## Ca5Al2Sn5 in C2/m
r²SCAN results
formation energy per atom: -0.6 eV per atom

## Nb2Sc in I4/mmm
r²SCAN results
formation energy per atom: 0.1 eV per atom

## Sr2PdIn3 in P63/mmc
r²SCAN results
formation energy per atom: -0.6 eV per atom

## Bi2CsBr7 in P-1
r2SCAN+rVV10 results
formation energy per atom: -1.1 eV per atom

## Bi2Sr3O in Pbam
r2SCAN+rVV10 results
formation energy per atom: -1.6 eV per atom

## In4Sc3Ca in R-3m
r²SCAN results
formation energy per atom: -0.5 eV per atom

## ScCdRbCl6 in P-31c
r2SCAN+rVV10 results
formation energy per atom: -2.1 eV per atom

## Pd2RhY6 in P21/c
r²SCAN results
formation energy per atom: -0.6 eV per atom

## PaCoF6 in R-3
r2SCAN+U results
formation energy per atom: -3.4 eV per atom

## RhPtNiO6 in P-31c
r2SCAN+U results
formation energy per atom: -0.8 eV per atom

## BiRbGe2Cl8 in P-1
r2SCAN+rVV10 results
formation energy per atom: -1.2 eV per atom

## CuZr6Te2 in P-62m
r²SCAN results
formation energy per atom: -0.6 eV per atom

## Ti4SiC2S in P-6m2
r²SCAN results
formation energy per atom: -1.1 eV per atom

## Au2AgPt3 in P-3m1
r²SCAN results
formation energy per atom: 0.0 eV per atom

## RuCa2N2 in C2/m
r²SCAN results
formation energy per atom: -0.7 eV per atom

## ThRb2I4Br2 in C2/m
r2SCAN+rVV10 results
formation energy per atom: -1.7 eV per atom

## ZrRh in Cmcm
r²SCAN results
formation energy per atom: -0.9 eV per atom

## RuMn2Cr in P4/mmm
r²SCAN results
formation energy per atom: -0.2 eV per atom

## Al9Pt3Mg2 in Cmcm
r²SCAN results
formation energy per atom: -0.6 eV per atom

## NpNiLiS3 in P21/m
r²SCAN results
formation energy per atom: -1.4 eV per atom

## Zn3Zr2 in Fdd2
r²SCAN results
formation energy per atom: -0.3 eV per atom

## Ag2PbTiF8 in P2/m
r²SCAN results
formation energy per atom: -2.5 eV per atom

## ScRbGeTe3 in P21/m
r2SCAN+rVV10 results
formation energy per atom: -1.0 eV per atom

## Pd2CdNa2O6 in C2/m
r²SCAN results
formation energy per atom: -1.0 eV per atom

## PuSrCsBr6 in P-31c
r2SCAN+U results
formation energy per atom: -2.2 eV per atom

## Ga12AgMg3 in P4/mmm
r²SCAN results
formation energy per atom: 0.0 eV per atom

## C6H11N2O4P in P-1
r2SCAN+rVV10 results
formation energy per atom: -0.6 eV per atom

## Pd2Ge3 in Pnma
r²SCAN results
formation energy per atom: -0.3 eV per atom

## Al3NiSc3Si2 in P-62m
r²SCAN results
formation energy per atom: -0.8 eV per atom

## AlIr2HfCa in I-4m2
r²SCAN results
formation energy per atom: -0.8 eV per atom

## Na3AmBi2 in P-3m1
r2SCAN+rVV10 results
formation energy per atom: -0.6 eV per atom

## Ta4SiP in P4/mcc
r²SCAN results
formation energy per atom: -0.6 eV per atom